First-principles data

rev-vdW-DF2 run on CF3* on Rh(100) finished: net Bader charge on the adsorbate = -0.35 e, work function change on adsorption (one adsorbate per 1.16 nm²) = 0.33 eV, highest harmonic wavenumber of the adsorbate = 980 cm-1